Computed values

Q: What does r2SCAN give for the Ag-Au-Zn compound Ag5AuZn2 in Pbam, #55?
A: The optical dielectric constant (real part, 633 nm) is -16 and the imaginary permittivity ε″ at 633 nm is 4.1.

Task: estimate the HSE06 result for Pu4ZrO10 (plutonium zirconium oxide) in R-3m, #166.
Answer: calculated direct band gap 3.04 eV